DFT results

β-ZrF4(100) with one added ZrF4 unit, added Zr atom (originally bonded to 6 F) carrying 3 acnac (the surface has 3 F fewer; acnac = 4-iminopent-2-en-2-olate), 1.54 nm² cell by r2SCAN+rVV10 (remark: a state may be metastable) → Zr Bader charge 2.70 e, combined Bader charge of the ligands -1.66 e, outward displacement Δz of the zirconium atom 1.03 angstrom, minimum Zr-surface bond length 2.19 angstrom, number of remaining Zr–surface bonds 2